Task: estimate the DFT (PBEsol) result for the (001) surface of WMo2O6 (P42/mnm) (8.1 Å film).
Answer: DOS within ~0.2 eV of E_F 0.430 states/eV per atom

Q: What does DFT (r2SCAN) give for Hf2CN (P4/nmm)?
A: The DOS within ~0.2 eV of E_F is 0.178 states/eV per atom.

Task: estimate the r²SCAN+D3(BJ) result for ZnPd5 (P-62m).
Answer: DOS within ~0.2 eV of E_F 1.297 states/eV per atom

Q: What does HISS give for the (11-20) facet of Ti3VC3N (R3m) (7.5 Å slab)?
A: The DOS within ~0.2 eV of E_F is 0.246 states/eV per atom.